{"formula": "atomic F adsorbed on clean Rh(111)", "case": "coverage 1.01 per nm²", "xc": "RPBE", "shortest bond from adsorbate F to surface Rh [Å]": 2.28}